Cd2Zr (space group I4/mmm, No. 139); GGA-PBE; lowest optical phonon at the zone centre (negative if imaginary): 85.28 cm⁻¹
BaPtBi (space group P213); GGA-PBE; lowest optical phonon at the zone centre (negative if imaginary): 30.86 cm⁻¹